First-principles data

## Ac4O4BrCl3 [I4mm]
r2SCAN results
formation energy: -3.5 eV per atom

## ordered Hf₀.₅Ti₀.₅N [P6̄m2]
SevenNet-0 (machine-learned potential) results
formation energy: -1.7 eV per atom

## NbS₂Se₂W [Cm]
PET-OMat-S (machine-learned potential) results
remark: doubtful: it includes the strain energy of another functional's geometry
formation energy: -0.8 eV per atom

## GeHfO₈SiZr [I4̄]
PBE results
formation energy: -2.8 eV per atom

## Li₃NaO₁₂Ta₄ [R32]
SevenNet-0 (machine-learned potential) results
formation energy: -2.7 eV per atom

## Ba2S3 [I41md]
PET-OMat-S+D3(BJ) (machine-learned potential) results
formation energy: -1.8 eV per atom

## Ge₂Ni₂Pd₄Sn [Pm]
MACE-MPA-0 (machine-learned potential) results
formation energy: -0.4 eV per atom

## AuCuSnBi [P3m1]
PBEsol results
formation energy: -0.1 eV per atom

## HfSSe₃Zr [C2/m]
rev-vdW-DF2 results
formation energy: -1.4 eV per atom

## Al₂GaInS₆ [Cm]
PET-OMAD-S (machine-learned potential) results
formation energy: -0.8 eV per atom

## CuNiSe₂ [P3m1]
SevenNet-l3i5 (machine-learned potential) results
formation energy: -0.2 eV per atom

## As₂K₂Pd [Cmcm]
PET-OMat-S (machine-learned potential) results
formation energy: -0.5 eV per atom

## AlInO₃ [Cm]
PBEsol results
formation energy: -2.2 eV per atom

## TaNb3C4 [Pm-3m]
PBE results
formation energy: -0.6 eV per atom

## ferroelectric LiO₃Ta
WC results
formation energy: -2.9 eV per atom
observed: formation enthalpy = -1419.2 kJ/mol, or -2.9418 eV/atom (hexagonal, 298 K)

## O₅TaV [P2₁/m]
r2SCAN results
formation energy: -2.8 eV per atom

## SiTi [Cmmm]
WC results
remark: doubtful: it includes the strain energy of another functional's geometry
formation energy: -0.6 eV per atom
observed: SiTi (Pnma): formation enthalpy = -164.6 kJ/mol (298 K)

## ZrSnSTe2Se, sheet
LDA results
formation energy: -0.6 eV per atom

## Rh2O3(II)-type In₂O₃
MACE-MPA-0+D3(BJ) (machine-learned potential) results
formation energy: -1.8 eV per atom
observed: In2O3 (cubic, Ia-3): formation enthalpy = -925.79 kJ/mol (298.15 K)

## CoFeNiW [Cmme]
PBE results
remark: doubtful: it includes the strain energy of another functional's geometry
formation energy: 0.0 eV per atom

## α-PbO2-type O₂Sn
PBEsol results
formation energy: -1.6 eV per atom
observed: O2Sn (tetragonal, P42/mnm): formation enthalpy = -581 kJ/mol (293 K)

## Ga₄Mo₃Ti₃ [Amm2]
LDA results
remark: doubtful: it includes the strain energy of another functional's geometry
formation energy: -0.3 eV per atom

## Ag₄BC₃ [P6̄m2]
LAK results
remark: doubtful: it includes the strain energy of another functional's geometry
formation energy: 0.7 eV per atom

## AsGaIn₂Sb₂ [Imm2]
PBEsol results
remark: doubtful: it includes the strain energy of another functional's geometry
formation energy: -0.1 eV per atom